Computed values

Task: estimate the DFT (PBEsol) result for In2AlPSb2 (space group P3m1).
Answer: min. optical phonon freq. at Γ (imag. as negative) 32.41 cm⁻¹

Q: What does r2SCAN meta-GGA give for Ba2 H7 Mn1 (space group Cm) (constrained to the Ba2ReH7 lattice)?
A: The min. optical phonon freq. at Γ (imag. as negative) is 33.74 cm⁻¹.

Task: estimate the DFT-LDA result for Co3 Ge1 (space group Pm-3m) (remark: doubtful).
Answer: min. optical phonon freq. at Γ (imag. as negative) 177.8 cm⁻¹

Q: What does DFT (PBEsol) give for Au1 La1 Ni1 Zn1 (space group R3m)?
A: The min. optical phonon freq. at Γ (imag. as negative) is 91.88 cm⁻¹, the phonon resistivity ρ_ph perpendicular to c at T = 300 K is 15.78 μΩ cm, the phonon-limited resistivity along the c axis at 300 K is 34.30 μΩ cm, the electron-phonon coupling constant λ is 0.341 and the electron mean free path λ (300 K) is 7.417 nm.

Q: What does DFT (PBEsol) give for Heusler Co2MnSb (space group Fm-3m)?
A: The min. optical phonon freq. at Γ (imag. as negative) is 198.9 cm⁻¹.

Q: What does DFT (PBEsol) give for ordered Sc0.5In0.5N (space group Pmma)?
A: The min. optical phonon freq. at Γ (imag. as negative) is 63.22 cm⁻¹.

Q: What does HSE06 hybrid DFT give for ordered Al1.5Ga0.5SbBi (space group Fmm2) (-2% uniaxial deformation along [010])?
A: The min. optical phonon freq. at Γ (imag. as negative) is 53.74 cm⁻¹.

Task: estimate the rigid-ion Morse (force field) result for ordered Ba0.2Sr0.8O (space group C2/m).
Answer: min. optical phonon freq. at Γ (imag. as negative) 78.79 cm⁻¹

Q: What does DFT (PBEsol) give for F2 H1 Tl1 (space group R-3m)?
A: The min. optical phonon freq. at Γ (imag. as negative) is 75.85 cm⁻¹, the one-third of the trace of the high-frequency dielectric tensor is 2.465, the long-wavelength refractive index n_∞ averaged over polarisation directions is 1.570 and the birefringence Δn (n_e − n_o) is -0.032.

Task: estimate the HISS result for Ga1 Ti3 Zn2 (space group P4/mmm) (ε_biax = -0.75% in the (001) plane).
Answer: min. optical phonon freq. at Γ (imag. as negative) 104.6 cm⁻¹

Q: What does r2SCAN meta-GGA give for ordered Cd0.5Zn0.5GeBi2 (space group I-4) (ε_biax = -4.5% in the (001) plane)?
A: The min. optical phonon freq. at Γ (imag. as negative) is 19.34 cm⁻¹.

Task: estimate the r2SCAN meta-GGA result for Ag2TaAsO6 (space group P-1) (on the lattice of Ag2VAsO6).
Answer: min. optical phonon freq. at Γ (imag. as negative) 15.98 cm⁻¹, one-third of the trace of the high-frequency dielectric tensor 4.179 and long-wavelength refractive index n_∞ averaged over polarisation directions 2.044

Q: What does MACE-MPA-0 (machine-learned potential) give for ordered Ba0.5Ca0.5GeO3 (space group Fm-3m)?
A: The min. optical phonon freq. at Γ (imag. as negative) is -141.9 cm⁻¹.

Task: estimate the HSE06 hybrid DFT result for Ag2Zn (space group I4/mmm).
Answer: min. optical phonon freq. at Γ (imag. as negative) 92.21 cm⁻¹

Task: estimate the DFT (PBEsol) result for Ba2SrPbSe4 (space group P2/m) (+1.5% biaxial strain in the (001) plane).
Answer: min. optical phonon freq. at Γ (imag. as negative) 37.44 cm⁻¹, one-third of the trace of the high-frequency dielectric tensor 6.869 and long-wavelength refractive index n_∞ averaged over polarisation directions 2.621

Q: What does HSE06 hybrid DFT give for rock salt cadmium oxide (ε_biax = -2.25% in the (110) plane)?
A: The min. optical phonon freq. at Γ (imag. as negative) is 235.5 cm⁻¹.

Task: estimate the HSE06 hybrid DFT result for Al1 Sr2 Zn2 (space group Immm).
Answer: min. optical phonon freq. at Γ (imag. as negative) 80.66 cm⁻¹

Task: estimate the PET-OMat-S (machine-learned potential) result for TiHg2Cu3 (space group P-3m1).
Answer: min. optical phonon freq. at Γ (imag. as negative) 37.99 cm⁻¹

Task: estimate the DFT (PBEsol) result for Ga2 La1 Lu1 Zr1 (space group I-4m2) (under 8 GPa).
Answer: min. optical phonon freq. at Γ (imag. as negative) 86.90 cm⁻¹

Q: What does DFT (PBEsol) give for Cl6 Cs2 In1 Li1 (space group P-3m1) (+0.75% uniaxial deformation along [1-100])?
A: The min. optical phonon freq. at Γ (imag. as negative) is 32.68 cm⁻¹.

Q: What does DFT (PBEsol) give for Ge2 V2 Y1 (space group I4/mmm)?
A: The min. optical phonon freq. at Γ (imag. as negative) is 133.2 cm⁻¹.

Task: estimate the HSE06 hybrid DFT result for N2 O3 Si3 (space group Cmcm) (remark: doubtful: it relaxed to a cell whose proportions differ from the given one's by over 8%).
Answer: min. optical phonon freq. at Γ (imag. as negative) 128.1 cm⁻¹

Task: estimate the PET-OMat-S (machine-learned potential) result for Ag1 Al1 Ga2 La1 (space group I-4m2).
Answer: min. optical phonon freq. at Γ (imag. as negative) 58.37 cm⁻¹

Q: What does DFT (PBEsol) give for ordered ZnSe0.5Te0.5 (space group P3m1)?
A: The min. optical phonon freq. at Γ (imag. as negative) is 27.74 cm⁻¹.